DFT results

1. CoGa$_4$Ir$_3$ (No. 139): r2SCAN unscreened plasma frequency 3.86 eV, r.m.s. Fermi speed 5.43 ×10⁵ m/s, resistivity–mean free path product (ρλ) 20.6 ×10⁻¹⁶ Ω m², smallest principal plasma frequency 3.40 eV, maximum plasma energy ħω_p 4.64 eV, best-axis ρλ 13.8 ×10⁻¹⁶ Ω m²
2. BiLa$_4$Se$_3$ (No. 139): r2SCAN+rVV10 unscreened plasma frequency 4.27 eV, r.m.s. Fermi speed 6.21 ×10⁵ m/s, resistivity–mean free path product (ρλ) 17.3 ×10⁻¹⁶ Ω m², smallest principal plasma frequency 3.85 eV, maximum plasma energy ħω_p 4.47 eV, best-axis ρλ 16.2 ×10⁻¹⁶ Ω m²
3. BaCrN$_2$ (No. 64): r2SCAN unscreened plasma frequency 1.24 eV, r.m.s. Fermi speed 2.34 ×10⁵ m/s, resistivity–mean free path product (ρλ) 83.9 ×10⁻¹⁶ Ω m², smallest principal plasma frequency 0.28 eV, maximum plasma energy ħω_p 2.09 eV, best-axis ρλ 30.7 ×10⁻¹⁶ Ω m²
4. B$_4$NiYb (No. 55): r2SCAN unscreened plasma frequency 2.01 eV, r.m.s. Fermi speed 2.12 ×10⁵ m/s, resistivity–mean free path product (ρλ) 28.9 ×10⁻¹⁶ Ω m², smallest principal plasma frequency 1.58 eV, maximum plasma energy ħω_p 2.67 eV, best-axis ρλ 17.2 ×10⁻¹⁶ Ω m²
5. Ca2RhIn3 (P63/mmc): r2SCAN unscreened plasma frequency 3.79 eV, r.m.s. Fermi speed 5.20 ×10⁵ m/s, resistivity–mean free path product (ρλ) 18.6 ×10⁻¹⁶ Ω m², smallest principal plasma frequency 3.40 eV, maximum plasma energy ħω_p 3.98 eV, best-axis ρλ 17.1 ×10⁻¹⁶ Ω m²
6. Ir$_2$PdSn$_3$Y$_3$ (No. 189): r2SCAN unscreened plasma frequency 3.74 eV, r.m.s. Fermi speed 5.49 ×10⁵ m/s, resistivity–mean free path product (ρλ) 20.7 ×10⁻¹⁶ Ω m², smallest principal plasma frequency 2.59 eV, maximum plasma energy ħω_p 5.34 eV, best-axis ρλ 10.6 ×10⁻¹⁶ Ω m²
7. CeCrOS$_2$ (No. 12): r2SCAN unscreened plasma frequency 0.66 eV, r.m.s. Fermi speed 0.75 ×10⁵ m/s, resistivity–mean free path product (ρλ) 135 ×10⁻¹⁶ Ω m², smallest principal plasma frequency 0.44 eV, maximum plasma energy ħω_p 0.90 eV, best-axis ρλ 86.2 ×10⁻¹⁶ Ω m²
8. AuNaP (No. 12): r2SCAN unscreened plasma frequency 1.49 eV, r.m.s. Fermi speed 5.94 ×10⁵ m/s, resistivity–mean free path product (ρλ) 138 ×10⁻¹⁶ Ω m², smallest principal plasma frequency 0.70 eV, maximum plasma energy ħω_p 2.37 eV, best-axis ρλ 58.9 ×10⁻¹⁶ Ω m²
9. Ni12GaGe3 (P4/mmm): r2SCAN unscreened plasma frequency 1.90 eV, r.m.s. Fermi speed 1.64 ×10⁵ m/s, resistivity–mean free path product (ρλ) 28.1 ×10⁻¹⁶ Ω m², smallest principal plasma frequency 1.68 eV, maximum plasma energy ħω_p 2.00 eV, best-axis ρλ 24.9 ×10⁻¹⁶ Ω m²
10. CaGa (No. 63): r2SCAN unscreened plasma frequency 4.17 eV, r.m.s. Fermi speed 6.18 ×10⁵ m/s, resistivity–mean free path product (ρλ) 18.6 ×10⁻¹⁶ Ω m², smallest principal plasma frequency 2.37 eV, maximum plasma energy ħω_p 6.15 eV, best-axis ρλ 9.47 ×10⁻¹⁶ Ω m²
11. Hf4Rh7Sn6 (Im-3m): r2SCAN unscreened plasma frequency 1.77 eV, r.m.s. Fermi speed 2.24 ×10⁵ m/s, resistivity–mean free path product (ρλ) 37.5 ×10⁻¹⁶ Ω m²
12. Cu5Zn5Ga2 (R-3m): r2SCAN unscreened plasma frequency 7.25 eV, r.m.s. Fermi speed 11.6 ×10⁵ m/s, resistivity–mean free path product (ρλ) 11.1 ×10⁻¹⁶ Ω m², smallest principal plasma frequency 6.06 eV, maximum plasma energy ħω_p 7.78 eV, best-axis ρλ 9.71 ×10⁻¹⁶ Ω m²
13. LaMgPd$_2$Si$_2$ (No. 164): r2SCAN unscreened plasma frequency 5.14 eV, r.m.s. Fermi speed 6.28 ×10⁵ m/s, resistivity–mean free path product (ρλ) 12.0 ×10⁻¹⁶ Ω m², smallest principal plasma frequency 4.06 eV, maximum plasma energy ħω_p 5.60 eV, best-axis ρλ 10.3 ×10⁻¹⁶ Ω m²
14. Al$_9$La$_2$Ni$_3$ (No. 15): r2SCAN unscreened plasma frequency 1.94 eV, r.m.s. Fermi speed 2.38 ×10⁵ m/s, resistivity–mean free path product (ρλ) 35.2 ×10⁻¹⁶ Ω m², smallest principal plasma frequency 1.66 eV, maximum plasma energy ħω_p 2.22 eV, best-axis ρλ 27.9 ×10⁻¹⁶ Ω m²
15. CuZnZr (No. 194): r2SCAN unscreened plasma frequency 4.80 eV, r.m.s. Fermi speed 5.06 ×10⁵ m/s, resistivity–mean free path product (ρλ) 11.3 ×10⁻¹⁶ Ω m², smallest principal plasma frequency 3.09 eV, maximum plasma energy ħω_p 7.08 eV, best-axis ρλ 5.47 ×10⁻¹⁶ Ω m²
16. Ag$_5$CaSn$_2$ (No. 71): r2SCAN unscreened plasma frequency 5.22 eV, r.m.s. Fermi speed 8.08 ×10⁵ m/s, resistivity–mean free path product (ρλ) 15.1 ×10⁻¹⁶ Ω m², smallest principal plasma frequency 4.99 eV, maximum plasma energy ħω_p 5.59 eV, best-axis ρλ 13.0 ×10⁻¹⁶ Ω m²
17. Al$_2$HfPt (No. 63): r2SCAN unscreened plasma frequency 4.11 eV, r.m.s. Fermi speed 5.92 ×10⁵ m/s, resistivity–mean free path product (ρλ) 18.2 ×10⁻¹⁶ Ω m², smallest principal plasma frequency 3.84 eV, maximum plasma energy ħω_p 4.40 eV, best-axis ρλ 15.8 ×10⁻¹⁶ Ω m²
18. In$_3$Mg$_2$Sc$_3$ (No. 71): r2SCAN unscreened plasma frequency 2.73 eV, r.m.s. Fermi speed 3.48 ×10⁵ m/s, resistivity–mean free path product (ρλ) 24.3 ×10⁻¹⁶ Ω m², smallest principal plasma frequency 2.50 eV, maximum plasma energy ħω_p 3.12 eV, best-axis ρλ 18.1 ×10⁻¹⁶ Ω m²
19. Al$_4$HfNi$_2$Y (No. 38): r2SCAN unscreened plasma frequency 3.31 eV, r.m.s. Fermi speed 5.05 ×10⁵ m/s, resistivity–mean free path product (ρλ) 25.0 ×10⁻¹⁶ Ω m², smallest principal plasma frequency 1.84 eV, maximum plasma energy ħω_p 3.91 eV, best-axis ρλ 17.7 ×10⁻¹⁶ Ω m²
20. Rh$_9$Ti$_2$Zn (No. 123): r2SCAN unscreened plasma frequency 5.01 eV, r.m.s. Fermi speed 3.65 ×10⁵ m/s, resistivity–mean free path product (ρλ) 8.21 ×10⁻¹⁶ Ω m², smallest principal plasma frequency 4.29 eV, maximum plasma energy ħω_p 5.34 eV, best-axis ρλ 7.37 ×10⁻¹⁶ Ω m²
21. HfAgAu (I4mm): r2SCAN unscreened plasma frequency 3.31 eV, r.m.s. Fermi speed 5.17 ×10⁵ m/s, resistivity–mean free path product (ρλ) 24.4 ×10⁻¹⁶ Ω m², smallest principal plasma frequency 2.83 eV, maximum plasma energy ħω_p 3.53 eV, best-axis ρλ 21.9 ×10⁻¹⁶ Ω m²
22. MnPd$_9$Te$_2$ (No. 123): r2SCAN unscreened plasma frequency 2.81 eV, r.m.s. Fermi speed 2.69 ×10⁵ m/s, resistivity–mean free path product (ρλ) 18.6 ×10⁻¹⁶ Ω m², smallest principal plasma frequency 1.83 eV, maximum plasma energy ħω_p 3.19 eV, best-axis ρλ 14.6 ×10⁻¹⁶ Ω m²
23. AlLa$_2$Zn (No. 225): r2SCAN unscreened plasma frequency 3.05 eV, r.m.s. Fermi speed 3.17 ×10⁵ m/s, resistivity–mean free path product (ρλ) 20.5 ×10⁻¹⁶ Ω m²
24. Al$_3$Au$_4$La$_2$Sn (No. 115): r2SCAN unscreened plasma frequency 5.02 eV, r.m.s. Fermi speed 6.61 ×10⁵ m/s, resistivity–mean free path product (ρλ) 13.7 ×10⁻¹⁶ Ω m², smallest principal plasma frequency 4.19 eV, maximum plasma energy ħω_p 5.38 eV, best-axis ρλ 12.0 ×10⁻¹⁶ Ω m²